Calculated properties

TmBe13 (Fm-3c) was studied in DFT (r2SCAN) (remark: metallic, and in good metals electrons carry most of the heat), where its bulk over shear modulus equals 0.87, its longitudinal sound speed equals 8.95 km/s, its transverse sound speed equals 6.03 km/s, its mean sound speed equals 6.58 km/s, its Debye temperature equals 933 K and its minimum lattice thermal conductivity equals 2.6 W/(m K).
YNi5Ga7 (Imm2) was studied in DFT (r2SCAN), where its mean Bader basin volume (Y) equals 14.4 Å³, its mean Bader basin volume (Ni) equals 13.0 Å³ and its mean Bader basin volume (Ga) equals 14.3 Å³.
KLi6ZrO6 (R-3m) was studied in DFT (r2SCAN), where its width of hyperbolic range equals 0.10 eV and its mean interband ε2 from 800 to 2500 nm equals 3.2.
YCuBC (P4/nmm) was studied in DFT (r2SCAN), where its resistivity times mean free path along worst axis equals 32.1 ×10⁻¹⁶ Ω m².
Pt2TaGa (P63/mmc) was studied in DFT (r2SCAN), where its mean Bader charge (Pt) equals -1.20 e, its mean Bader charge (Ta) equals 1.71 e and its mean Bader charge (Ga) equals 0.69 e.
Within r2SCAN+rVV10 shifted to the HSE06 gap, C14H12BBrF4O2 (P-1) is found to have a refractive index at 589 nm (at 41° from a) of 1.62, a refractive index at 589 nm (at 49° from c) of 1.77 and a refractive index at 589 nm (at 32° from b) of 1.92.
InSbF6 (C2/m) was studied in hybrid DFT (HSE06), where its theoretical band gap equals 4.28 eV.
Ag4AlSn (P4/mmm) was studied in DFT (r2SCAN), where its colour CIELAB (L*) equals 89, its colour CIELAB (a*) equals -2, its colour CIELAB (b*) equals 2 and its colour CIELAB (C*) equals 3.
Fe6Si5 (C2/m) was studied in DFT (r2SCAN), where its resistivity times mean free path along worst axis equals 28.3 ×10⁻¹⁶ Ω m² and its spin polarisation of current equals 69 %.
Co2Rh5Ir2 (C2/m) was studied in DFT (r2SCAN), where its mean Bader basin volume (Co) equals 9.9 Å³, its mean Bader basin volume (Rh) equals 13.8 Å³ and its mean Bader basin volume (Ir) equals 15.6 Å³.
CaLaIn6 (P4/mmm) was studied in DFT (r2SCAN), where its electrons per atom (filled shells, In 5p) equals 2.0 and its band centre from the Fermi level (filled shells, In 5p) equals -2.61 eV.
CaLaAgTe2Se (Cmcm) was studied in r2SCAN+rVV10, where its mean Bader basin volume (Ag) equals 21.9 Å³, its mean Bader basin volume (Ca) equals 15.5 Å³, its mean Bader basin volume (La) equals 22.2 Å³, its mean Bader basin volume (Te) equals 41.4 Å³ and its mean Bader basin volume (Se) equals 31.9 Å³.
K2Ti8O17 (C2/m) was studied in hybrid DFT (HSE06), where its theoretical least direct gap equals 4.54 eV and its theoretical band gap with spin-orbit coupling equals 4.52 eV.
Within DFT (r2SCAN), HfNi3Pt4 (I4/mmm) is found to have a states at the Fermi level per eV per atom of its element (Hf 5d) of 0.33, a states at the Fermi level per eV per atom of its element (Ni 3d) of 1.43 and a states at the Fermi level per eV per atom of its element (Pt 5d) of 0.54.
Within DFT (r2SCAN), Tl2Nb3TeS6 (P-62m) is found to have a nearest neighbours (Nb–S) of 2.48 Å, a nearest neighbours (Te–S) of 2.97 Å and a nearest neighbours (Tl–S) of 2.99 Å.
BaZr2F10 (C2/c) was studied in r2SCAN shifted to the HSE06 gap, where its refractive index at long wavelengths equals 1.52, its electronic permittivity equals 2.30, its refractive index at 589 nm equals 1.53, its birefringence at long wavelengths equals 0.019, its birefringence at 589 nm equals 0.020 and its Abbe number equals 81.
MoFe4Ir15 (P4/mmm) was studied in DFT (r2SCAN), where its theoretical band gap equals 0.00 eV.
TaCoGa2 (P4/mmm) was studied in DFT (r2SCAN), where its states at the Fermi level per eV per atom of its element (Ta 5d) equals 0.63, its states at the Fermi level per eV per atom of its element (Co 3d) equals 0.40, its states at the Fermi level per eV per atom of its element (Ga 4s) equals 0.023 and its states at the Fermi level per eV per atom of its element (Ga 4p) equals 0.11.
LaAcTh2As4 (P2/m) was studied in r2SCAN+rVV10, where its width of hyperbolic range equals 0.00 eV and its mean interband ε2 from 800 to 2500 nm equals 0.79.
Tl8HgS4 (R-3m) was studied in r2SCAN+rVV10, where its formation energy equals -0.33 eV per atom.
C17H6F4I2N2O (P-1) was studied in r2SCAN+rVV10, where its mean Bader charge (C) equals 0.31 e, its mean Bader charge (H) equals 0.09 e, its mean Bader charge (O) equals -1.18 e, its mean Bader charge (N) equals -1.29 e, its mean Bader charge (I) equals 0.29 e and its mean Bader charge (F) equals -0.68 e.
Ba2I3Br (C2/m) was studied in r2SCAN+rVV10, where its field gradient Vzz (Br) equals -1.13 ×10²¹ V/m², its field gradient's asymmetry (Br) equals 0.99, its quadrupole coupling size (Br) equals 8.42 MHz and its highest NQR line (Br) equals 4.85 MHz.
Within DFT (r2SCAN), ScCo4B (P6/mmm) is found to have an electrons per atom (filled shells, Sc 3d) of 1.9, a band centre from the Fermi level (filled shells, Sc 3d) of -2.43 eV, an electrons per atom (filled shells, Co 3d) of 7.8, a band centre from the Fermi level (filled shells, Co 3d) of -2.70 eV, an electrons per atom (filled shells, B 2p) of 2.8 and a band centre from the Fermi level (filled shells, B 2p) of -4.41 eV.
II-NaFeP2O7 was studied in r2SCAN+U, where its bulk over shear modulus equals 1.67, its longitudinal sound speed equals 6.67 km/s, its transverse sound speed equals 3.85 km/s, its mean sound speed equals 4.28 km/s, its Debye temperature equals 560 K and its minimum lattice thermal conductivity equals 1.5 W/(m K).